formula  space group  system  theory  remark  result
V-W compound V2W  #139  -  GAM  -  density of states N(E) averaged over approximately EF ± 0.4 eV 1.218 states/eV per atom
molybdenum vanadium selenide (MoVSe4)  #187  v_{Mo}^0, simulation box of 24 atoms  rVV10  -  density of states N(E) averaged over approximately EF ± 0.4 eV 0.589 states/eV per atom; degree of spin polarisation around EF -10.74 %; total magnetization of the cell 4.02 μB; maximum local spin moment 0.878 μB
Nb-Pd-In compound Nb2Pd9In  #123  Pt_{Pd} (site 4 of 4), 1 out of 18  OFR2  -  density of states N(E) averaged over approximately EF ± 0.4 eV 0.771 states/eV per atom
ScCr2W3  Cm  -  DFT-PBEsol  -  density of states N(E) averaged over approximately EF ± 0.4 eV 0.786 states/eV per atom; enthalpy of mixing ΔH_mix from the C2/m end members ScCr5 and ScW5 6.470 meV per atom
Sc-Ti-Co compound ScTi2Co3  #123  Ir_{Co} (13-fold site), 1 out of 12  DFT-PBEsol  -  density of states N(E) averaged over approximately EF ± 0.4 eV 0.958 states/eV per atom; degree of spin polarisation around EF 1.31 %; total magnetization of the cell 0.980 μB; maximum local spin moment 0.428 μB
Heusler NbCo2Al  -  Cu_{Co}, doped with 25% copper  hybrid DFT (HSE06)  -  density of states N(E) averaged over approximately EF ± 0.4 eV 0.327 states/eV per atom; degree of spin polarisation around EF -7.45 %; total magnetization of the cell 4.066 μB; maximum local spin moment 1.724 μB
Y6In2CO  #225  In_{i}^0, simulation box of 30 atoms  AM05  -  density of states N(E) averaged over approximately EF ± 0.4 eV 0.489 states/eV per atom
YbPt2  Fd-3m  neutral Pt vacancy, 24-atom cell  hybrid DFT (HSE06)  doubtful  density of states N(E) averaged over approximately EF ± 0.4 eV 0.508 states/eV per atom
Ru-Cu-Al compound Ru7CuAl6  #123  Cd_{Al} (site 1 of 3), doped with 8.33% cadmium  DFT (r2SCAN)  -  density of states N(E) averaged over approximately EF ± 0.4 eV 0.891 states/eV per atom
V-Mo-Al compound V6MoAl  #200  v_{Al}^0, simulation box of 32 atoms  r²SCAN+SOC  -  density of states N(E) averaged over approximately EF ± 0.4 eV 1.180 states/eV per atom
Zr-Rh-Cu-Al compound Zr3RhCu2Al3  #189  -  WC  -  density of states N(E) averaged over approximately EF ± 0.4 eV 0.771 states/eV per atom
Nb5Ir4Zn  P4/mmm  neutral Ir vacancy (site 2 of 2), 40-atom cell  DFT (r2SCAN)  -  density of states N(E) averaged over approximately EF ± 0.4 eV 0.780 states/eV per atom
Ca-Rh-Bi compound CaRhBi2  #129  Pb_{Bi} (8-fold site), 1 out of 16  rev-vdW-DF2  -  density of states N(E) averaged over approximately EF ± 0.4 eV 0.593 states/eV per atom
Ir-Cu compound Ir3Cu  #123  -  DFT (LDA)  -  density of states N(E) averaged over approximately EF ± 0.4 eV 0.814 states/eV per atom
omega-Ti  -  Li_{Ti} (14-fold site), doped with 5.56% lithium  hybrid DFT (HSE06)  -  density of states N(E) averaged over approximately EF ± 0.4 eV 0.679 states/eV per atom
Cd2SnGeAs4  #121  -  hybrid DFT (HSE06)  -  density of states N(E) averaged over approximately EF ± 0.4 eV 0.064 states/eV per atom
Sr-Au-Bi compound Sr2Au3Bi  #69  V_{Au}^0 (site 2 of 2), simulation box of 36 atoms  DFT (r2SCAN)  -  density of states N(E) averaged over approximately EF ± 0.4 eV 0.265 states/eV per atom
molybdenum iridium boride (Mo2Ir3B5)  #44  -  DFT-PBEsol  -  density of states N(E) averaged over approximately EF ± 0.4 eV 0.356 states/eV per atom
Ta-Ni compound TaNi3  #166  -  r²SCAN+rVV10  -  density of states N(E) averaged over approximately EF ± 0.4 eV 0.597 states/eV per atom
La2Rh4AlGe3  P-4m2  neutral Al-on-La antisite, 40-atom cell  DFT-PBEsol  -  density of states N(E) averaged over approximately EF ± 0.4 eV 0.561 states/eV per atom
Ba2ZrFeO6  I4/mmm  -  GAM  -  density of states N(E) averaged over approximately EF ± 0.4 eV 0.194 states/eV per atom; degree of spin polarisation around EF 75.95 %; maximum local spin moment 3.471 μB
Sc3NbO  Pm-3m  neutral O vacancy, 40-atom cell  r²SCAN-L  -  density of states N(E) averaged over approximately EF ± 0.4 eV 1.084 states/eV per atom
Sc2PBi  #194  -  HSE12s  -  density of states N(E) averaged over approximately EF ± 0.4 eV 0.281 states/eV per atom
La3PdAl3Si2  P31m  -  DFT-PBEsol  -  density of states N(E) averaged over approximately EF ± 0.4 eV 0.491 states/eV per atom
Ge3Si2C  #156  Ga_{Si} (site 1 of 2), 1 out of 18  DFT-PBEsol  -  density of states N(E) averaged over approximately EF ± 0.4 eV 0.111 states/eV per atom
hexagonal HfB2  -  -  DFT (LDA)  -  density of states N(E) averaged over approximately EF ± 0.4 eV 0.098 states/eV per atom
Pt5SSe8Te  #156  -  DFT (LDA)  -  density of states N(E) averaged over approximately EF ± 0.4 eV 0.296 states/eV per atom
Ca-Au-Bi compound CaAuBi  #166  Ca_{Au}^0, simulation box of 24 atoms  BLYP  -  density of states N(E) averaged over approximately EF ± 0.4 eV 0.267 states/eV per atom
SnSi3C  #44  Ge_{C} (next to 4 Sn), 1 out of 10  HISS  -  density of states N(E) averaged over approximately EF ± 0.4 eV 0.021 states/eV per atom
copper sulfide (CuS)  #216  -  HISS  -  density of states N(E) averaged over approximately EF ± 0.4 eV 0.614 states/eV per atom
strontium cobalt germanide (SrCo3Ge2)  #191  Al_{Ge}, 1 out of 12  DFT-PBEsol  -  density of states N(E) averaged over approximately EF ± 0.4 eV 1.039 states/eV per atom
SrCa2Zn2  I4/mmm  -  hybrid DFT (HSE06)  -  density of states N(E) averaged over approximately EF ± 0.4 eV 0.751 states/eV per atom